Simulation summary

compound & symmetry & system & functional & remark & result \\
\hline
Hf$_2$CN & I4$_1$/amd & isolated Cu impurity & r²SCAN & - & solution energy of Cu 2.15 eV; ΔH$_{sol}$(Cu) at saturation 2.15 eV; volume change per Cu solute atom -0.1 Å^3; change in heat of solution ΔH$_{sol}$ on going from the elemental reference to saturation 0.00 eV \\
tungsten sulfide selenide & P31c & - & optB86b-vdW & - & E$_{form}$ -0.70 eV/atom \\
SrTl$_2$O$_2$ & R-3m & - & rev-vdW-DF2 & - & calculated VBM–CBM gap 1.62 eV \\
Sn$_2$BaCs$_2$O$_6$ & I4/mmm & - & r²SCAN & - & magnetic moment per atom 0.00 Bohr magnetons per atom \\
Mn8Pt7B & I4/mmm & - & r²SCAN & - & ρ 13.13 g cm⁻³; cohesive energy per atom 5.00 eV/atom; DOS at the Fermi level 0.229 per eV per atom \\
Ta17Zn5 & P2/m & (001) surface & r²SCAN & - & γ$_{surf}$ 1.32 J/m2 \\
Ga$_2$Mg$_5$La$_{10}$Ge$_3$O$_{29}$ & P1 & - & r²SCAN+U & - & bulk modulus B$_0$ 153 GPa \\
Ca4Al6O12(O2) & Fmm2 & (113) surface & r²SCAN & may be polar & γ$_{surf}$ 1.56 J/m2 \\